Computed values

When an isolated pair of neutral Tc and Lu atoms (lowest electronic state found, spin-unrestricted) is calculated with scalar-relativistic LDA (remark: unlike r2SCAN's), the net number of unpaired electrons at 0.4 Å is 2. We ran scalar-relativistic r²SCAN on an isolated pair of neutral Pd and Pb atoms (lowest electronic state found, spin-unrestricted) and found that its net number of unpaired electrons at 1.6 Å is 2, its net number of unpaired electrons at 1.8 Å is 0.00, its net number of unpaired electrons at 2 Å is 0.00, its net number of unpaired electrons at 2.2 Å is 0.00 and its net number of unpaired electrons at 2.4 Å is 0.00. When the cobalt–tellurium neutral-atom pair in isolation (lowest unrestricted SCF solution located) is calculated with scalar-relativistic r²SCAN, the net number of unpaired electrons at 0.3 Å is 1, the net number of unpaired electrons at 0.4 Å is 1, the net number of unpaired electrons at 0.45 Å is 1, the net number of unpaired electrons at 0.5 Å is 1, the net number of unpaired electrons at 0.6 Å is 1 and the net number of unpaired electrons at 0.7 Å is 1. When the chromium–barium neutral-atom pair in isolation (lowest unrestricted SCF solution located) is calculated with scalar-relativistic r²SCAN (remark: spin-contaminated, so the true ground state's may differ), the net number of unpaired electrons at 2 Å is 4, the net number of unpaired electrons at 2.2 Å is 4, the net number of unpaired electrons at 2.4 Å is 4 and the net number of unpaired electrons at 2.6 Å is 4. When the tellurium–barium neutral-atom pair in isolation (lowest unrestricted SCF solution located) is calculated with scalar-relativistic LDA (remark: unlike r2SCAN's), the net number of unpaired electrons at 0.6 Å is 4. When the neon–magnesium neutral-atom pair in isolation (lowest unrestricted SCF solution located) is calculated with scalar-relativistic CCSD(T) (remark: unlike r2SCAN's), the net number of unpaired electrons at 0.1 Å is 4. We ran scalar-relativistic MP2 on the iron–tungsten neutral-atom pair in isolation (lowest unrestricted SCF solution located) (remark: unlike r2SCAN's) and found that its net number of unpaired electrons at 1.6 Å is 0.00 and its net number of unpaired electrons at 1.8 Å is 4. We ran scalar-relativistic Hartree-Fock on the neon–hafnium neutral-atom pair in isolation (lowest unrestricted SCF solution located) (remark: unlike r2SCAN's) and found that its net number of unpaired electrons at 1.4 Å is 2, its net number of unpaired electrons at 1.5 Å is 2 and its net number of unpaired electrons at 1.6 Å is 2. When a system of two uncharged Re atoms in free space (lowest unrestricted SCF solution located) is calculated with scalar-relativistic r²SCAN, the net number of unpaired electrons at 0.45 Å is 2, the net number of unpaired electrons at 0.5 Å is 0.00, the net number of unpaired electrons at 0.6 Å is 2, the net number of unpaired electrons at 0.7 Å is 4, the net number of unpaired electrons at 0.8 Å is 4 and the net number of unpaired electrons at 1.2 Å is 2. When the strontium–molybdenum neutral-atom pair in isolation (lowest unrestricted SCF solution located) is calculated with scalar-relativistic r²SCAN, the net number of unpaired electrons at 2.8 Å is 6 and the net number of unpaired electrons at 3 Å is 6. When an isolated pair of neutral Rb and In atoms (lowest electronic state found, spin-unrestricted) is calculated with scalar-relativistic r²SCAN, the net number of unpaired electrons at 0.7 Å is 2, the net number of unpaired electrons at 0.8 Å is 2, the net number of unpaired electrons at 0.9 Å is 2, the net number of unpaired electrons at 1 Å is 2, the net number of unpaired electrons at 1.1 Å is 2 and the net number of unpaired electrons at 1.2 Å is 2. When the neon–selenium neutral-atom pair in isolation (lowest unrestricted SCF solution located) is calculated with scalar-relativistic r²SCAN, the net number of unpaired electrons at 0.15 Å is 2, the net number of unpaired electrons at 0.2 Å is 2, the net number of unpaired electrons at 0.25 Å is 0.00, the net number of unpaired electrons at 0.3 Å is 0.00, the net number of unpaired electrons at 0.35 Å is 0.00 and the net number of unpaired electrons at 0.4 Å is 0.00. When the zinc–mercury neutral-atom pair in isolation (lowest unrestricted SCF solution located) is calculated with scalar-relativistic CCSD(T) (remark: unlike r2SCAN's), the net number of unpaired electrons at 1.3 Å is 0.00. We ran scalar-relativistic CCSD(T) on the helium–magnesium neutral-atom pair in isolation (lowest unrestricted SCF solution located) (remark: unlike r2SCAN's) and found that its net number of unpaired electrons at 0.1 Å is 0.00, its net number of unpaired electrons at 0.125 Å is 0.00, its net number of unpaired electrons at 0.15 Å is 0.00, its net number of unpaired electrons at 0.2 Å is 0.00, its net number of unpaired electrons at 0.4 Å is 0.00 and its net number of unpaired electrons at 0.45 Å is 0.00. When the oxygen–tantalum neutral-atom pair in isolation (lowest unrestricted SCF solution located) is calculated with scalar-relativistic LDA (remark: unlike r2SCAN's), the net number of unpaired electrons at 0.8 Å is 3. When the selenium–strontium neutral-atom pair in isolation (lowest unrestricted SCF solution located) is calculated with scalar-relativistic LDA (remark: unlike r2SCAN's), the net number of unpaired electrons at 1.3 Å is 0.00. We ran scalar-relativistic r²SCAN on the krypton–mercury neutral-atom pair in isolation (lowest unrestricted SCF solution located) and found that its net number of unpaired electrons at 0.35 Å is 4, its net number of unpaired electrons at 0.4 Å is 4, its net number of unpaired electrons at 0.5 Å is 2, its net number of unpaired electrons at 0.6 Å is 2, its net number of unpaired electrons at 0.7 Å is 2 and its net number of unpaired electrons at 0.8 Å is 0.00. When the boron–strontium neutral-atom pair in isolation (lowest unrestricted SCF solution located) is calculated with scalar-relativistic MP2 (remark: unlike r2SCAN's), the net number of unpaired electrons at 1.8 Å is 1. We ran scalar-relativistic LDA on the rubidium–lutetium neutral-atom pair in isolation (lowest unrestricted SCF solution located) (remark: unlike r2SCAN's) and found that its net number of unpaired electrons at 0.5 Å is 0.00, its net number of unpaired electrons at 1.2 Å is 2, its net number of unpaired electrons at 1.3 Å is 2, its net number of unpaired electrons at 1.4 Å is 2 and its net number of unpaired electrons at 1.5 Å is 2. We ran scalar-relativistic PBE0 on the cobalt–yttrium neutral-atom pair in isolation (lowest unrestricted SCF solution located) (remark: unlike r2SCAN's) and found that its net number of unpaired electrons at 2 Å is 2. We ran scalar-relativistic Hartree-Fock on an isolated pair of neutral H and Ti atoms (lowest electronic state found, spin-unrestricted) (remark: unlike r2SCAN's) and found that its net number of unpaired electrons at 0.5 Å is 1, its net number of unpaired electrons at 0.6 Å is 1, its net number of unpaired electrons at 0.9 Å is 1, its net number of unpaired electrons at 1 Å is 1 and its net number of unpaired electrons at 1.1 Å is 1. We ran scalar-relativistic CCSD(T) on an isolated pair of neutral Fe atoms (lowest electronic state found, spin-unrestricted) (remark: unlike r2SCAN's) and found that its net number of unpaired electrons at 0.35 Å is 0.00, its net number of unpaired electrons at 1.2 Å is 2 and its net number of unpaired electrons at 1.3 Å is 0.00. When the nickel–bismuth neutral-atom pair in isolation (lowest unrestricted SCF solution located) is calculated with scalar-relativistic PBE0 (remark: unlike r2SCAN's), the net number of unpaired electrons at 0.35 Å is 5 and the net number of unpaired electrons at 2 Å is 3. We ran scalar-relativistic r²SCAN on the argon–krypton neutral-atom pair in isolation (lowest unrestricted SCF solution located) and found that its net number of unpaired electrons at 3 Å is 0.00, its net number of unpaired electrons at 3.25 Å is 0.00 and its net number of unpaired electrons at 3.5 Å is 0.00. We ran scalar-relativistic r²SCAN on the free, non-ionized hydrogen atom (energetically lowest solution found without spin restriction) and found that its net number of unpaired spins is 1 and its highest occupied orbital energy is -8.03 eV. We ran scalar-relativistic Hartree-Fock on the iron–iodine neutral-atom pair in isolation (lowest unrestricted SCF solution located) (remark: unlike r2SCAN's) and found that its net number of unpaired electrons at 1.2 Å is 1, its net number of unpaired electrons at 1.8 Å is 5, its net number of unpaired electrons at 2 Å is 5 and its net number of unpaired electrons at 2.2 Å is 5. We ran scalar-relativistic PBE0 on an isolated pair of neutral Ga and Re atoms (lowest electronic state found, spin-unrestricted) (remark: unlike r2SCAN's) and found that its net number of unpaired electrons at 1.2 Å is 0.00. We ran scalar-relativistic r²SCAN on the magnesium–tellurium neutral-atom pair in isolation (lowest unrestricted SCF solution located) and found that its net number of unpaired electrons at 0.7 Å is 0.00, its net number of unpaired electrons at 0.8 Å is 0.00, its net number of unpaired electrons at 0.9 Å is 0.00, its net number of unpaired electrons at 1 Å is 0.00, its net number of unpaired electrons at 1.1 Å is 0.00 and its net number of unpaired electrons at 1.2 Å is 0.00. We ran scalar-relativistic r²SCAN on an isolated pair of neutral Rh and Bi atoms (lowest electronic state found, spin-unrestricted) and found that its net number of unpaired electrons at 1.6 Å is 0.00, its net number of unpaired electrons at 1.8 Å is 0.00, its net number of unpaired electrons at 2 Å is 0.00, its net number of unpaired electrons at 2.2 Å is 0.00 and its net number of unpaired electrons at 2.4 Å is 4. When the calcium–tungsten neutral-atom pair in isolation (lowest unrestricted SCF solution located) is calculated with scalar-relativistic MP2 (remark: unlike r2SCAN's), the net number of unpaired electrons at 1.4 Å is 2, the net number of unpaired electrons at 1.5 Å is 2, the net number of unpaired electrons at 1.6 Å is 2, the net number of unpaired electrons at 1.8 Å is 2 and the net number of unpaired electrons at 2.2 Å is 6. We ran scalar-relativistic r²SCAN on the selenium–tungsten neutral-atom pair in isolation (lowest unrestricted SCF solution located) (remark: spin-contaminated, so the true ground state's may differ) and found that its net number of unpaired electrons at 1.3 Å is 0.00, its net number of unpaired electrons at 1.4 Å is 0.00, its net number of unpaired electrons at 1.5 Å is 0.00, its net number of unpaired electrons at 1.6 Å is 0.00, its net number of unpaired electrons at 1.8 Å is 0.00 and its net number of unpaired electrons at 2 Å is 0.00. We ran scalar-relativistic r²SCAN on the nickel–yttrium neutral-atom pair in isolation (lowest unrestricted SCF solution located) and found that its net number of unpaired electrons at 0.6 Å is 3, its net number of unpaired electrons at 0.7 Å is 1, its net number of unpaired electrons at 0.8 Å is 1, its net number of unpaired electrons at 0.9 Å is 1, its net number of unpaired electrons at 1 Å is 1 and its net number of unpaired electrons at 1.1 Å is 1.